DFT results

formula, space group, theory, cell volume per atom [Å^3/atom]
Ti3Y, No. 194, HISS, 20.6